Calculated properties

## Zr(NEtMe)4 adsorbed on Si0.5Ge0.5(100), with OH on each dimer's Si and H on its Ge, on alternate sides of the row, not dissociated, surface concentration 0.41E14 cm-2
r²SCAN+rVV10 results
remark: not checked against measurements; one random arrangement of the alloy; at best metastable, as a reacted form is lower in r2SCAN+rVV10
adsorption energy (negative if bound): -1.09 eV

## InF3 bulk in R-3c, etch reaction InF3(s) + THF(g) → InF3(THF)(g)
HSE06-D3(BJ)//r²SCAN+rVV10 results
remark: only r2SCAN+rVV10 has a lab check's verdict
overall reaction energy per atom removed: 2.04 eV

## polar Pca2₁ phase of ZrO2 with 6.25 cat.% Ga and compensating vacancies on 1.56% of O sites, biaxially strained (0%) (111) film, single Zr30Ga2O63 SQS, coherent polarization reversal by exchange of the polar and nonpolar spacer layers
r²SCAN results
remark: not checked against measurements
switching barrier: 25.6 meV per formula unit
energy of the reversed state relative to the start, with the dopants left in place: 19.4 meV per formula unit
spontaneous polarization (half the charge switched along c): 39.3 μC/cm²

## C-substituted BP (F-43m, B-site dopant fraction 6.25%, dopant concentration 2.7×10²¹ cm⁻³), regularly spaced neutral dopants, constrained to the pristine r2SCAN cell, no SO coupling
r²SCAN results
remark: the same calculation in HSE06 missed its lab check
optical effective mass of the electrons: 0.456 m_e
unscreened plasma energy: 2.84 eV

## aqueous reaction HF + H12OSi6 (SMILES O[SiH]1[SiH2][SiH2][SiH2][SiH2][SiH2]1) → SiHF(OH)(SiH2SiH2SiH2SiH2SiH3), undissociated species, c = 1 mol/L, pure H2O as implicit solvent only
r²SCAN-D4/SMD//B3LYP-D4 results
remark: checked against only a few measurements; the continuum hydrates HF too weakly
Gibbs energy of reaction at 25 °C: -106.6 kJ/mol

## zero-bias junction of FE Hf0.5Zr0.5O2(001) (Pca2_1) with O-terminated IrO2(100) on both sides, 8 cation planes thick, ordered alloy, rutile IrO2 strained to fit the film, abrupt single-domain model, polarization counted from cubic fluorite, with 1/2 O added for each outermost cation at its top interface, polarized toward the top interface, planes counted from the interface that the polarization points away from
r²SCAN+rVV10 results
remark: not checked against measurements; an electrode reconstructed
out-of-plane polar cation-anion offset in cation plane 8: 0.39 Å

## F on O's site in amorphous In-Ga oxide (In:Ga = 1:2), at an O site originally bonded to Ga at 1.83 Å, In at 2.06 Å, In at 2.15 Å
HSE06 (relaxed in HSE06) results
remark: a learned potential made the glass; not checked against measurements; one site in one model; one of its charges may have a lower form; it settled at another place or with other bonds; includes a lasting rearrangement of the glass
transition level below conduction band (+1/-1): -0.16 eV

## gaseous As(OH)3, name: trihydroxyarsine
binary-encounter-Bethe (BEB) theory on Hartree-Fock orbitals with an ωB97M-V threshold results
remark: this method missed its lab check
peak total electron-impact ionization cross section: 8.13 Å²

## reaction ScCp2Cl* → ScCpCl* + (Cp)* on Al/Sc-terminated Al3Sc(111) precovered with 15.3 Al per nm², 2.03 nm² surface supercell
optB88-vdW//rev-vdW-DF2 results
remark: the same calculation in rev-vdW-DF2 missed its lab check on clean surfaces' barriers; the surface itself rearranges; the layer rearranges into a higher form than its reference, and a lower one may exist; only an estimate, as no saddle converged; DFT didn't follow the whole path
activation barrier from the adsorbed reactant: 1.19 eV
energy of the transition state relative to the gas-phase reactant: -0.73 eV

## monoclinic hafnium oxide, tungsten–scandium complex (W_Hf–Sc_Hf), charge 0, spin 1/2, about C1 symmetry, nucleus: O with 1 W at 1.90 Å, 1 Hf at 2.10 Å and 1 Sc at 2.26 Å, 1.9 Å from the atom with the most spin
r²SCAN on HSE06 geometries results
remark: in a test radical the isotropic part was over 25% off the all-electron value
isotropic ¹⁷O hyperfine coupling a: -2.41 MHz
axial ¹⁷O hyperfine coupling b (A∥ = a + 2b): -5.85 MHz

## AlP:Ge (F-43m, N_Ge = 7.6×10²⁰ cm⁻³, 3.12% of Al sites), regularly spaced neutral dopants, constrained to the pristine r2SCAN cell, no SO coupling
TASK on r²SCAN geometries results
remark: not checked against measurements; the band is ill-defined, so it's taken as rigid; dopant states pin the Fermi level, so the carrier count is an estimate
Fermi level above the conduction band edge: 0.124 eV

## F occupying the oxygen site in amorphous 1:1:2 In-Ga-Zn oxide, O site originally coordinated by two Zn at 1.92 and 1.95 Å and one In at 2.11 Å
DD-PBE0 results
remark: a learned potential made the glass; not checked against measurements; one site in one model
Fermi level, counted upwards from the conduction band minimum, at which the ion takes two electrons and parts into a neutral O vacancy and a distant ion (charge +1): -0.26 eV

## Si3N4 (amorphous, surface NH2: 4.3 nm⁻², surface NH: 4.3 nm⁻²), etch step (*N)2SiF2 + HF(g) → (*N)SiF3 + *NH (HF breaking the Si-N back bond; once the site has reacted with 1 HF), fourfold-coordinated Si, initially 1.59/1.61 Å from its F neighbors and 1.73/1.75 Å from its N neighbors, 1.73 Å bond dissociates, 1.16 nm² simulation cell
HSE06-D3(BJ)//r²SCAN+rVV10 with a ωB97M-V cluster correction results
remark: r2SCAN+rVV10 missed its lab check on barriers; a proton is already shared or passed in the adsorbed state; its edge-sharing tetrahedra may be unusually reactive; one patch of a glass that a learned potential made; one site of one small amorphous model; the surface is metastable, as it has a lower form
activation barrier (from the adsorbed state): 1.48 eV

## Mn at the coincidence interface of Ru(0001) with two sheets of graphene, one solute atom per 0.82 nm², matched at 13:16 surface cells, rotated by 13.9°, graphene strained by -1% and -1%
r²SCAN+rVV10 results
remark: not checked against measurements; an idealized interface, with no sites tried inside the graphene
free-surface segregation energy from a substitutional site in bulk Ru (negative if bound) (solute on the Ru fracture surface): -0.71 eV

## thermal ALD of TiSi2 by sequential TiI4, then SiHCl3, then H2 exposures on Si/Ti-terminated C54-type TiSi2(131) (axes ordered a < b < c), doses: 10 Pa for 2 s then 100 Pa for 10 s then 100 Pa for 10 s, with 5 s purges
a mean-field microkinetic model on r²SCAN+rVV10//rev-vdW-DF2 (worse than guessing on published processes) results
remark: this model missed its lab check; some by-products' volatility is assumed; no growth of TiSi2; that may be false, as this functional puts deposition too far uphill
net Si growth per cycle (100 °C): 0.00 atoms/nm²
net Ti growth per cycle (100 °C): 0.00 atoms/nm²
net Si growth per cycle (200 °C): 0.00 atoms/nm²
net Ti growth per cycle (200 °C): 0.00 atoms/nm²

## Co(CH2CHCH2)(CO)3* → Co(CO)3* + CH2CHCH2* on N(CH3)2-precovered (2.6 nm⁻²) Co/Si-terminated CoSi(100), 1.56 nm² surface supercell
harmonic transition-state theory on r²SCAN+rVV10//rev-vdW-DF2 results
remark: the same calculation in rev-vdW-DF2 missed its lab check on clean surfaces' barriers; an adsorbed state may be short-lived; the path may rise further; only an estimate, as no saddle converged; the slab's lower magnetic state isn't used; may be too fast, as any rise to the separated fragments isn't counted; further bonds break past the saddle
log10 of the forward rate constant in s⁻¹ (200 °C): 6.8
log10 of the forward rate constant in s⁻¹ (300 °C): 8.0
log10 of the forward rate constant in s⁻¹ (400 °C): 8.8

## Si at the symmetric Σ17 [001] tilt grain boundary with (530) boundary plane in bcc W, 1 solute atom per 0.88 nm²
r²SCAN results
remark: only its sign was checked against measurements
Rice-Wang change in the work of separation per solute atom (negative if embrittling) (solute at its most stable site on either fracture surface): -1.67 eV
change in the work of separation per area (solute at its most stable site on either fracture surface): -0.30 J/m²

## gaseous Mn(CO)2(PF3), name: dicarbonyl(trifluorophosphine)manganese
ωB97M-V//ωB97X-D3(BJ) results
remark: not checked against measurements
adiabatic ionization energy: 6.31 eV

## reaction in which H2O2 in water oxidizes the cadmium–tellurium bond of the CdTe model cluster Cd(OH)(H2O)2-TeH, 1 M etchant, +3 explicit H2O, multi-step oxidation
B3LYP-D4/C-PCM results
remark: this method missed its lab check; B3LYP-D4 and ωB97M-V disagree, so the saddle may be misplaced; the metal has fewer neighbors than in many solids, so may react far more easily than its film; the metal may hold too few waters; ωB97M-V's barriers on metals are below measured ones
Gibbs energy rise at 25 °C (between the two points that set ωB97M-V's barrier): 70.4 kJ/mol

## the aqueous cleavage of the Si-H bond of SiH(SiH3)(OH)-H (a cluster model of silicon) by F⁻, 3 further explicit waters, etchant at 1 mol/L, associative path
DLPNO-CCSD(T)/CBS//B3LYP-D4 plus ωB97M-V/SMD solvation results
remark: this method missed its lab check
Gibbs energy barrier at 25 °C (largest rise from the reactants or any minimum reached first): 93.5 kJ/mol
log10 of the Eyring rate per bond in s⁻¹ (25 °C, 1 mol/L of etchant): -3.6

## tetragonal (P42/nmc) HfO2:Ca with Ca at a cation-site fraction of 6.25% and compensating V_O at an O-site fraction of 3.12%, ε_xx = ε_yy = 0% referred to the polar phase's (111) plane, this phase's own lowest-energy orientation, one SQS realization, Hf30Ca2O62
GGA-PBEsol results
remark: the same calculation in r2SCAN+rVV10 missed its lab check; the tetragonal cell is distorted, and is tetragonal only on average
energy relative to the polar Pca21 film: -10.9 meV per formula unit

## Ia-3 In2O3 with 9.5×10²⁰ Se atoms/cm³ occupying 3.12% of the In positions, neutral dopants periodically arranged on sites of symmetry 1 with 6-fold oxygen coordination, undoped lattice constants from r2SCAN, SOC omitted
LAK on r²SCAN geometries results
remark: not checked against measurements; another form is close in energy, and other methods may prefer it
shift of the valence band edge on doping (aligned at the host's cores): -0.023 eV
spectral weight kept by the valence band edge: 86 %
share of the valence band edge on Se: 0.1 %
shift of the conduction band edge on doping (aligned at the host's cores): 0.166 eV
spectral weight kept by the conduction band edge: 82 %
share of the conduction band edge on Se: 3.3 %

## amorphous indium zinc oxide with an atomic In:Zn ratio of 1:2, Zn atom (bonded to 4 O; 3.59 Å from the defect) at an O vacancy holding two H (charge +2; as one H on metal and a hydroxyl; the missing O was bonded to 2 In and 1 Zn; nearest metals Zn at 1.9 Å, In at 2.0 Å, In at 2.0 Å, In at 3.2 Å and Zn at 3.9 Å)
LAK on r²SCAN geometries results
remark: such values missed their lab check; a learned potential made the glass
quadrupole coupling C_Q of ⁶⁷Zn: 37.1 MHz

## As vacancy close to the GaAs(110)/HfO2 interface, 5.0 Å into the GaAs from interface 1, the upper (110) face of GaAs against HfO2, at a site bonded to 4 Ga, Fermi level at the VBM of GaAs, against grey As
r²SCAN results
remark: one site in one model; the defect moves or rebonds away from this site; not checked against measurements
formation energy (charge -2): 4.93 eV
formation energy (charge -3): 5.41 eV